Calculations on Ag substituting for one Si atom at a depth of 0.5 Å in Si/Ti-terminated C54-TiSi2(131) (cell edges a₀ < b₀ < c₀) with BEEF-vdW on rescaled rev-vdW-DF2 geometries (remark: the same calculation in rev-vdW-DF2 missed its lab check on pure metals) yield a substitution energy of Ag for Si relative to bulk Ag and bulk Si of 0.91 eV and a segregation energy E_seg with respect to the same type of site at a depth of 4.6 Å (negative if this site is favoured) of -1.56 eV.